Calculated properties

With MACE-MPA-0 (machine-learned potential), we obtain for Zn2SO (Pm) a bulk modulus of 86 GPa. Calculations on Mo3S3Se2Te (Cm) with rVV10 yield a bulk modulus of 50 GPa. With MACE-MPA-0+D3(BJ) (machine-learned potential), we obtain for CdMg4S2Se3 (R3m) a bulk modulus of 53 GPa. Calculations on Ge2Sn2TeSSe2 (Cm) with SevenNet-0 (machine-learned potential) (remark: doubtful: it relaxed to a cell whose proportions differ from the given one's by over 8%) yield a bulk modulus of 17 GPa. Calculations on Ag7Cu (Fmmm) with PET-OMAD-S (machine-learned potential) yield a bulk modulus of 116 GPa. With PET-MAD-S 1.6 (machine-learned potential), we obtain for Ni4SeO3 (I-42m) a bulk modulus of 171 GPa. With PET-MAD-S 1.6 (machine-learned potential), we obtain for SrRh2As2 (P3221) a bulk modulus of 99 GPa. Calculations on TlGa2Al3As6 (P3m1) with PBEsol yield a bulk modulus of 65 GPa.